Th2CP in R-3m by linear response in PBEsol -> dimensionless e-ph coupling constant 0.49
LaAl₃ in No. 221 by linear response in PBEsol -> dimensionless e-ph coupling constant 0.44
HfHgBi in No. 129 by linear response in PBEsol -> dimensionless e-ph coupling constant 0.21
CaTi₂N₃ in No. 164 by linear response in PBEsol -> dimensionless e-ph coupling constant 0.65
BiNb₂S₄ in No. 166 by linear response in PBEsol -> dimensionless e-ph coupling constant 0.59
Hf₂NbIn in No. 123 by linear response in PBEsol -> dimensionless e-ph coupling constant 0.72
L12 HfAl₃ by linear response in PBEsol -> dimensionless e-ph coupling constant 0.36
ScHf3CN3 in Pm-3m by linear response in PBEsol -> dimensionless e-ph coupling constant 0.40